DFT results

compound, case, theory, remark, "forward-switching intrinsic Ec, from the steepest gradient of the energy–polarization path [MV/cm]", "theoretical intrinsic coercivity from the steepest slope of the polarization-reversal path, backward [MV/cm]"
polar orthorhombic (Pca21) ZrO2 with Y on 3.12% of the cation sites and Ta on 3.12% of the cation sites, "stress-free, one quasi-random Zr30YTaO64 cell, uniform polarization reversal with oxygen crossing the cation planes, through Pbcm", r2SCAN meta-GGA, the same calculation in r2SCAN+rVV10 missed its lab check; real films switch at far lower fields, 14.8, 15.0
w-AlN with 18.8% Si and 6.25% compensating vacancies on the cation sublattice, "stress-free, one quasi-random Al36Si9N48 cell, uniform polarization reversal through the layered hexagonal structure", r2SCAN+rVV10, this method missed its lab check; real films switch at far lower fields, 31.1, 32.0
"polar orthorhombic (Pca21) ZrO2 with Al on 3.12% of the cation sites, Gd on 3.12% of the cation sites and compensating vacancies on 1.56% of the O sites", "stress-free, one quasi-random Zr30AlGdO63 cell, uniform polarization reversal through the tetragonal structure", DFT-LDA, the same calculation in r2SCAN+rVV10 missed its lab check; real films switch at far lower fields, 8.6, 9.0
polar Pca2₁ phase of Hf0.5Zr0.5O2 with 6.25 cat.% Sc and compensating vacancies on 1.56% of O sites, "(001) film at -3% biaxial strain, one quasi-random Hf15Zr15Sc2O63 cell, uniform polarization reversal through the tetragonal structure", r2SCAN meta-GGA, the same calculation in r2SCAN+rVV10 missed its lab check; real films switch at far lower fields, 11.9, 11.5
wurtzite AlN doped with 16.7% In on the cation sites, "(0001) film at -1% biaxial strain, one quasi-random Al40In8N48 cell, uniform polarization reversal through the layered hexagonal structure", r2SCAN meta-GGA, the same calculation in r2SCAN+rVV10 missed its lab check; real films switch at far lower fields, 46.4, 46.1
"Sc-doped, O-deficient Pca2_1 ZrO2 with Sc on 6.25% of cation sites and O vacancies on 1.56% (charge-compensating) plus 1.56% (uncompensated) of the O sites", "stress-free, one quasi-random Zr30Sc2O62 cell, uniform polarization reversal with the polar and spacer layers swapping roles", GGA-PBEsol, the same calculation in r2SCAN+rVV10 missed its lab check; real films switch at far lower fields, 8.3, 6.6
polar Pca2₁ phase of Hf0.5Zr0.5O2 with 12.5 cat.% Sc and compensating vacancies on 3.12% of O sites, "stress-free, one quasi-random Hf14Zr14Sc4O62 cell, uniform polarization reversal through the tetragonal structure", GGA-PBEsol, the same calculation in r2SCAN+rVV10 missed its lab check; real films switch at far lower fields, 5.1, 4.9
"Lu,Nb-codoped polar orthorhombic ZrO2 (Pca2₁) with 12.5% Lu and 12.5% Nb on the cation sites", "stress-free, one quasi-random Zr24Lu4Nb4O64 cell, uniform polarization reversal with oxygen crossing the cation planes, through Pbcm", DFT-LDA, the same calculation in r2SCAN+rVV10 missed its lab check; real films switch at far lower fields, 14.9, 15.6
polar Pca2₁ phase of ZrO2 with 6.25 cat.% Y and compensating vacancies on 1.56% of O sites, "(001) film at +1% biaxial strain, one quasi-random Zr30Y2O63 cell, uniform polarization reversal through the tetragonal structure", DFT-LDA, "the same calculation in r2SCAN+rVV10 missed its lab check; the tetragonal structure is no minimum here, so the path may pass by others; real films switch at far lower fields", 7.5, 6.3
wurtzite GaN doped with 4.17% Lu on the cation sites, "stress-free, one quasi-random Ga46Lu2N48 cell, uniform polarization reversal through the layered hexagonal structure", GGA-PBEsol, the same calculation in r2SCAN+rVV10 missed its lab check; real films switch at far lower fields, 37.5, 37.5
polar orthorhombic (Pca21) Hf0.5Zr0.5O2 with Ge on 6.25% of the cation sites, "(111) film at -2% biaxial strain, one quasi-random Hf15Zr15Ge2O64 cell, uniform polarization reversal with oxygen crossing the cation planes, through Pbcm", DFT-LDA, the same calculation in r2SCAN+rVV10 missed its lab check; real films switch at far lower fields, 15.8, 14.8
wurtzite Al0.67Sc0.33N with compensating vacancies on 2.08% of the cation sites and compensating vacancies on 2.08% of the N sites, "stress-free, one quasi-random Al31Sc16N47 cell, uniform polarization reversal through the layered hexagonal structure", DFT-LDA, the same calculation in r2SCAN+rVV10 missed its lab check; real films switch at far lower fields, 5.9, 6.5
polar Pca2₁ phase of ZrO2 with 3.12 cat.% Ba and compensating vacancies on 1.56% of O sites, "(001) film at -2% biaxial strain, one quasi-random Zr31BaO63 cell, uniform polarization reversal with the polar and spacer layers swapping roles", r2SCAN meta-GGA, the same calculation in r2SCAN+rVV10 missed its lab check; real films switch at far lower fields, 10.8, 7.9
"Pca21-phase Hf0.5Zr0.5O2 with V on 12.5% and vacancies on 3.12% of the cation sites, the vacancies compensating the dopant charge", "stress-free, one quasi-random Zr14Hf13V4O64 cell, uniform polarization reversal with the polar and spacer layers swapping roles", r2SCAN meta-GGA, the same calculation in r2SCAN+rVV10 missed its lab check; real films switch at far lower fields, 21.5, 9.0
polar orthorhombic (Pca21) ZrO2 with Ca on 3.12% of the cation sites and compensating vacancies on 1.56% of the O sites, "(111) film at +2% biaxial strain, one quasi-random Zr31CaO63 cell, uniform polarization reversal with oxygen crossing the cation planes, through Pbcm", r2SCAN meta-GGA, the same calculation in r2SCAN+rVV10 missed its lab check; real films switch at far lower fields, 15.9, 15.3
wurtzite AlN doped with 25% Er on the cation sites, "stress-free, one quasi-random Al36Er12N48 cell, uniform polarization reversal through the layered hexagonal structure", r2SCAN meta-GGA, the same calculation in r2SCAN+rVV10 missed its lab check; real films switch at far lower fields, 27.4, 25.4
"In,Ta-codoped polar orthorhombic Hf0.5Zr0.5O2 (Pca2₁) with 3.12% In and 3.12% Ta on the cation sites", "stress-free, one quasi-random Hf15Zr15InTaO64 cell, uniform polarization reversal with the polar and spacer layers swapping roles", r2SCAN meta-GGA, the same calculation in r2SCAN+rVV10 missed its lab check; another path to the same state is lower; real films switch at far lower fields, 12.5, 12.0
"Gd,Ge-codoped polar orthorhombic (Pca2_1) Hf0.5Zr0.5O2 with Gd on 6.25% and Ge on 3.12% of the cation sites and compensating vacancies on 1.56% of the O sites", "stress-free, one quasi-random Zr15Hf14Gd2GeO63 cell, uniform polarization reversal with the polar and spacer layers swapping roles", DFT-LDA, the same calculation in r2SCAN+rVV10 missed its lab check; real films switch at far lower fields, 9.3, 7.8
"Pca2₁ ZrO2 with Ge on 12.5% of cation sites, the dopants filling neighbouring cation planes one after another along a", "stress-free, Zr28Ge4O64 cell, uniform polarization reversal with the polar and spacer layers swapping roles", r2SCAN+rVV10, this method missed its lab check; real films switch at far lower fields, 8.1, 7.1
polar orthorhombic HfO2 with Si substituting for 6.25% of the cations, "stress-free, one quasi-random Hf30Si2O64 cell, uniform polarization reversal through the tetragonal structure", r2SCAN meta-GGA, the same calculation in r2SCAN+rVV10 missed its lab check; the tetragonal structure is distorted; real films switch at far lower fields, 11.2, 28.5
wurtzite AlN doped with 41.7% Sc on the cation sites, "stress-free, one quasi-random Al28Sc20N48 cell, uniform polarization reversal through the layered hexagonal structure", DFT-LDA, the same calculation in r2SCAN+rVV10 missed its lab check; probably an upper bound; real films switch at far lower fields, 3.6, 3.7
"Al-doped, O-deficient Pca2_1 Hf0.5Zr0.5O2 with Al on 6.25% of cation sites and O vacancies on 1.56% (charge-compensating) plus 1.56% (uncompensated) of the O sites", "stress-free, one quasi-random Hf15Zr15Al2O62 cell, uniform polarization reversal through the tetragonal structure", r2SCAN meta-GGA, the same calculation in r2SCAN+rVV10 missed its lab check; the tetragonal structure is distorted; real films switch at far lower fields, 12.2, 5.3
"Sc-doped, O-deficient Pca2_1 Hf0.5Zr0.5O2 with Sc on 6.25% of cation sites and O vacancies on 1.56% (charge-compensating) plus 3.12% (uncompensated) of the O sites", "stress-free, one quasi-random Hf15Zr15Sc2O61 cell, uniform polarization reversal through the tetragonal structure", GGA-PBEsol, the same calculation in r2SCAN+rVV10 missed its lab check; real films switch at far lower fields, 10.4, 9.7
polar Pca2₁ phase of Hf0.5Zr0.5O2 with 12.5 cat.% Yb and compensating vacancies on 3.12% of O sites, "stress-free, one quasi-random Hf14Zr14Yb4O62 cell, uniform polarization reversal with oxygen crossing the cation planes, through Pbcm", GGA-PBEsol, the same calculation in r2SCAN+rVV10 missed its lab check; real films switch at far lower fields, 24.5, 31.0
wurtzite GaN doped with 41.7% Sc on the cation sites, "(0001) film at +2% biaxial strain, one quasi-random Ga28Sc20N48 cell, uniform polarization reversal through the layered hexagonal structure", GGA-PBEsol, the same calculation in r2SCAN+rVV10 missed its lab check; real films switch at far lower fields, 13.4, 13.5
polar orthorhombic ZrO2 with Ge substituting for 9.38% of the cations, "stress-free, one quasi-random Zr29Ge3O64 cell, uniform polarization reversal with the polar and spacer layers swapping roles", r2SCAN+rVV10, this method missed its lab check; the polar phase is strongly distorted; the path passes a structure below both polar states; real films switch at far lower fields, 5.7, 6.2
"Pca21-phase ZrO2 with Nb on 12.5% and vacancies on 3.12% of the cation sites, the vacancies compensating the dopant charge", "stress-free, one quasi-random Zr27Nb4O64 cell, uniform polarization reversal with oxygen crossing the cation planes, through Pbcm", GGA-PBEsol, the same calculation in r2SCAN+rVV10 missed its lab check; real films switch at far lower fields, 15.6, 18.3
polar Pca2₁ phase of HfO2 with 3.12 cat.% Ba and compensating vacancies on 1.56% of O sites, "(111) film at -1% biaxial strain, one quasi-random Hf31BaO63 cell, uniform polarization reversal through the tetragonal structure", GGA-PBEsol, the same calculation in r2SCAN+rVV10 missed its lab check; real films switch at far lower fields, 13.6, 8.1
polar orthorhombic (Pca21) ZrO2 with Lu on 12.5% of the cation sites and Ta on 12.5% of the cation sites, "stress-free, one quasi-random Zr24Lu4Ta4O64 cell, uniform polarization reversal through the tetragonal structure", DFT-LDA, the same calculation in r2SCAN+rVV10 missed its lab check; real films switch at far lower fields, 10.9, 11.1
polar orthorhombic HfO2 with Te substituting for 6.25% of the cations, "stress-free, one quasi-random Hf30Te2O64 cell, uniform polarization reversal with oxygen crossing the cation planes, through Pbcm", GGA-PBEsol, the same calculation in r2SCAN+rVV10 missed its lab check; real films switch at far lower fields, 18.8, 18.8
polar orthorhombic HfO2 with Ce substituting for 6.25% of the cations, "(111) film at +2% biaxial strain, one quasi-random Hf30Ce2O64 cell, uniform polarization reversal with the polar and spacer layers swapping roles", DFT-LDA, the same calculation in r2SCAN+rVV10 missed its lab check; another path to the same state is lower; real films switch at far lower fields, 17.6, 17.6
"polar orthorhombic (Pca21) HfO2 with Gd on 6.25% of the cation sites, Ce on 3.12% of the cation sites and compensating vacancies on 1.56% of the O sites", "stress-free, one quasi-random Hf29Gd2CeO63 cell, uniform polarization reversal with oxygen crossing the cation planes, through Pbcm", GGA-PBEsol, the same calculation in r2SCAN+rVV10 missed its lab check; real films switch at far lower fields, 17.1, 19.9